DFT results

When the reaction Mo(CH2CHCH2)Cp(CO)2* → Mo(CH2CHCH2)(CO)2* + (Cp)* on Mo(110) is calculated with harmonic transition-state theory on optB88-vdW//rev-vdW-DF2 (remark: the same calculation in rev-vdW-DF2 missed its lab check on barriers; it probably has a faster way to split; DFT didn't follow the whole path), the lg(k_fwd/s⁻¹) at 200 °C is -0.4, the lg(k_fwd/s⁻¹) at 300 °C is 2.1, the lg(k_fwd/s⁻¹) at 400 °C is 3.8, the log10 of the backward rate constant in site⁻¹ s⁻¹ at 300 °C and unit coverages is -2.9 and the log10 of the fraction of gas-phase collisions with the surface that lead to reaction at 300 °C is 0.0.
We ran harmonic transition-state theory on rev-vdW-DF2 on the elementary step RuCl2(CO)3* + Si* → RuCl(CO)3* + SiCl* on Ru(0001) (remark: this method missed its lab check on barriers; only an estimate, as no saddle converged; further bonds break past the saddle) and found that its log10 of the forward rate constant in site⁻¹ s⁻¹ at 200 °C and unit coverages is 6.2, its log10 of the forward rate constant in site⁻¹ s⁻¹ at 300 °C and unit coverages is 7.2, its log10 of the forward rate constant in site⁻¹ s⁻¹ at 400 °C and unit coverages is 7.9 and its log10 of the backward rate constant in site⁻¹ s⁻¹ at 300 °C and unit coverages is 3.4.